Computed values

## half-Heusler ScPdSb [F4̄3m]
r²SCAN results
cell length a: 6.348 Å
mass density: 7.092 g/cm³
average distance from each atom to its closest neighbor: 2.749 Å
minimum first-shell distance around Sc: 2.749 Å
longest Sc–neighbour distance in the first coordination sphere: 2.749 Å

## K₂NaIrH₆ [Fm3̄m]
r²SCAN results
cell length a: 8.020 Å
mass density: 3.855 g/cm³
average distance from each atom to its closest neighbor: 1.981 Å
minimum first-shell distance around Ir: 1.682 Å
longest Ir–neighbour distance in the first coordination sphere: 1.682 Å

## VPd [Pmma]
GGA-PBEsol results
cell length a: 4.322 Å
b-axis lattice constant: 2.652 Å
c: 4.760 Å
mass density: 9.577 g/cm³
average distance from each atom to its closest neighbor: 2.643 Å
minimum first-shell distance around Pd: 2.643 Å

## tin(II) iodide [P3m1]
r2SCAN+rVV10 results
cell length a: 4.473 Å
c: 21.12 Å
mass density: 5.071 g/cm³
average distance from each atom to its closest neighbor: 3.184 Å
minimum first-shell distance around I: 3.183 Å
longest I–neighbour distance in the first coordination sphere: 3.184 Å
experiment: SnI2 (C2/m): density 5.28 g/cm³ (298 K)

## Pb₂SnBr₆ [R3̄m]
r2SCAN+rVV10 results
cell length a: 4.374 Å
c: 56.47 Å
mass density: 5.390 g/cm³
average distance from each atom to its closest neighbor: 3.026 Å

## lithium peroxide [C2/m], pressurized to 1.5 GPa
GGA-PBEsol results
cell length a: 5.594 Å
b-axis lattice constant: 3.473 Å
c: 3.867 Å
mass density: 2.202 g/cm³
average distance from each atom to its closest neighbor: 1.723 Å
minimum first-shell distance around Li: 1.942 Å
experiment: LiO (P63/mmc) at ambient pressure: density 2.31 g/cm³

## In₄BAs₂PSb₂ [Cm], (001) biaxial strain, ε = -2.4%
r²SCAN results
cell length a: 13.71 Å
b-axis lattice constant: 4.103 Å
c: 10.38 Å
mass density: 5.710 g/cm³
average distance from each atom to its closest neighbor: 2.419 Å
minimum first-shell distance around In: 2.528 Å

## Sr₂NiCuSb₂ [P6̄m2], (0001) biaxial strain, ε = -2.4%
r²SCAN results
cell length a: 4.300 Å
c: 9.342 Å
mass density: 6.005 g/cm³
average distance from each atom to its closest neighbor: 2.783 Å
minimum first-shell distance around Cu: 2.483 Å
longest Cu–neighbour distance in the first coordination sphere: 2.483 Å